Calculations on wolframite-type ScTaO4 with SCAN0 yield a calculated maximum bandgap in the neighbourhood of the Fermi energy of 6.866 eV and a calculated occupied-unoccupied gap of 6.866 eV.
Calculations on Y8C4Bi(110) surface in #12 (6.9 Å film) with r2SCAN yield an electron affinity (EA) of 2.88 eV.